Calculated properties

DD-PBE0 predicts that a +2 charged peroxide defect (self-trapped holes) in amorphous indium gallium zinc oxide (In:Ga:Zn = 3:2:1) (on atoms within a few Å of an O site at the top of the valence band, originally bonded to Ga at 2.01 Å, In at 2.12 Å, In at 2.12 Å, Zn at 2.15 Å, Fermi level at the conduction band minimum, against the perfect film) (remark: a learned potential made the glass; not checked against measurements, and a related check on crystals missed; one site in one model) has a formation energy (charge +2) of 4.18 eV.
r²SCAN with HSE06 band edges predicts that interstitial Ag in monoclinic ZrO2 (P21/c) (remark: a lower state may be missing; less sure for a partly filled d or f shell; the host's gap may be too narrow) has a transition level above valence band (+2/+1) of 1.68 eV, a transition level below conduction band (+2/+1) of 3.53 eV, a transition level above valence band (+1/-1) of 4.47 eV and a transition level below conduction band (+1/-1) of 0.73 eV.
r²SCAN on r²SCAN+rVV10 geometries predicts that the reaction P-O + NH3 → P-NH2 + H-O of one molecule with one P-O bond in P-doped amorphous SiO2 (PSG) with eight Si atoms for every P atom (simulation cell Si₃₂P₄O₇₄) (at one 1.58 Å bond picked for a low product, with the attacked P bonded to 4 O, and the leaving O to 1 P and 1 Si at an angle of 147° to the bond) (remark: the same calculation in r2SCAN+rVV10 missed its lab check on reaction energies; the glass is a bond-switching model) has a reaction energy (from the free gas and the empty glass, negative if favourable) of -0.31 eV.
ωB97M-V//ωB97X-D3(BJ) gives the gas-phase dissociative electron attachment e⁻ + AlMe2Br → AlMe2⁻ + Br (remark: not checked against measurements) a thermochemical threshold energy at 0 K of 3.67 eV.